DFT results

crystal & case & functional & ionization potential [eV] \\
\hline
cadmium chloride & freestanding sheet & r²SCAN & 8.37 \\